Computed values

an O vacancy near the interface of SiO2 on Si(001) (model 2), 0.2 Å into the amorphous SiO2 from interface 1, at a site bonded to 2 Si / r²SCAN (remark: one site in one model; shallow levels aren't counted) / defect charge stable across the Si bandgap 0.00 e